a-InGaZnO4 at a low density of 5.24 g/cm³, O atom (bonded to 3 In and 1 Zn; 2.75 Å from the defect) at an O vacancy holding two H (charge +2; as one H on metal and a hydroxyl; the missing O was bonded to 2 In and 2 Zn; nearest metals Zn at 1.9 Å, Zn at 2.0 Å, In at 2.3 Å, In at 2.7 Å and Ga at 3.5 Å); r2SCAN (remark: not checked against measurements; a learned potential made the glass; without the cell's charged background, about 0.2 eV higher per unit of positive charge; with the core hole its sign may differ); initial-state chemical shift of the O 1s binding energy from its mean in the defect-free film 0.20 eV; O 1s binding energy shift in the initial-state approximation, relative to the same atom without the defect 0.20 eV